According to ωB97X-D3(BJ), gaseous InMe2(OPh)⁺ (doublet, cation of: dimethyl(phenoxo)indium) has a shortest central atom–ligand distance d(In–C) of 2.090 Å, a largest In–C separation between centre and ligand of 2.097 Å, an interatomic distance d(In-O) of 2.212 Å, a C–In–C angle of 160 deg, a minimum C-In-O angle of 98 deg and a largest carbon–indium–oxygen bond angle of 102 deg. At the LAK with a full core hole on r²SCAN geometries level, an O atom (neighbours Ga at 1.80 Å (which has 4 O), Zn at 1.93 Å (5 O), In at 2.10 Å (6 O)) in amorphous InGaZnO4 (cooled at 270 K/ps) (defect-free, quenched sample 2, 1 eV broadening, energy scale calibrated to ZnO's measured peak) (remark: such values missed their lab check; a learned potential made the glass) shows an E_onset (O K-edge, σ = 0.25 Mb) of 531.92 eV, a center of mass of the O K-edge XAS spectrum between 528 and 548 eV of 538.63 eV, a 1st peak energy in O K-XANES (of 2 peaks) of 536.0 eV and a position of the 2nd of 2 oxygen K-edge absorption peaks of 542.1 eV.